{"formula": "tetragonal ZnCoRe2", "sg": "P4mm, tetragonal", "case": "using the Mn2CoZn cell parameters", "xc": "TPSS", "theoretical band gap [eV]": 0.0}